Calculated properties

SiH3SiHSiH3_ad on the Si termination of tetragonal MoSi2(112) already bearing I adatoms at an areal density of 5.6 nm⁻², cell cross-section 1.24 nm^2
functional: RPBE//rev-vdW-DF2
remark: the same calculation in rev-vdW-DF2 missed its lab check on clean surfaces; the surface itself rearranges; the layer rearranges into a higher form than its reference, and a lower one may exist; the search may have missed a lower arrangement of the layer
formation energy (against SiH4(g) and H2(g)): 1.64 eV
change in adsorption energy from the clean surface (positive if weaker): 1.91 eV